With optPBE-vdW, we obtain for tetragonal Hg4BeTe5 [I-4, #82] (+1.6% biaxial strain in the (001) plane) an energy relative to the unstrained cell of 1.883 meV/atom and a mean in-plane stress, positive in tension of 0.560 GPa.
Calculations on cubic Co5Zr [F-43m, #216] with HSE06 yield a density of states within about 0.2 eV of the Fermi level of 0.769 states/eV per atom, a spin polarisation near the Fermi level of -41.33 % and a largest spin moment on one atom of 1.956 μB.
With MS-B86bl, we obtain for monoclinic PtTiO4 [P2/m, #10] a volume of 11 Å³/atom.
Calculations on monoclinic CoMn2S2O4 [Cm, #8] (+1.6% uniaxial strain along [010], other dimensions held) with rVV10 yield a density of states within about 0.2 eV of the Fermi level of 0.406 states/eV per atom, a spin polarisation near the Fermi level of 89.95 %, a largest spin moment on one atom of 2.632 μB, an energy relative to the unstrained cell of 1.474 meV/atom and a uniaxial stress, positive in tension of 2.428 GPa.